First-principles data

Within r2SCAN meta-GGA, YHfRe<sub>4</sub> (P6<sub>3</sub>mc) is found to have a shear modulus of 62 GPa and a Young's modulus of 173 GPa. Li<sub>6</sub>Ta<sub>7</sub>N<sub>14</sub> (R-3) was studied in r2SCAN meta-GGA, where its shear modulus equals 88 GPa and its Young's modulus equals 218 GPa. Within r²SCAN+U, CaVO(PO<sub>4</sub>) (C2/c) is found to have a shear modulus of 55 GPa and a Young's modulus of 144 GPa. Ti<sub>9</sub>Si<sub>12</sub>Se<sub>2</sub>S (F222) was studied in r2SCAN meta-GGA, where its shear modulus equals 97 GPa and its Young's modulus equals 234 GPa. Ba20Bi3Sc8O28 (P4/mmm) was studied in r2SCAN meta-GGA, where its shear modulus equals 38 GPa and its Young's modulus equals 97 GPa. Within r²SCAN+U, CuVWO<sub>6</sub> (R3) is found to have a shear modulus of 25 GPa and a Young's modulus of 69 GPa. Within r2SCAN meta-GGA, LaOs<sub>2</sub>GeSi (I4mm) is found to have a shear modulus of 78 GPa and a Young's modulus of 197 GPa. Bi<sub>2</sub>ZnV<sub>2</sub>O<sub>9</sub> (Cmc2<sub>1</sub>) was studied in r²SCAN+rVV10, where its shear modulus equals 45 GPa and its Young's modulus equals 107 GPa.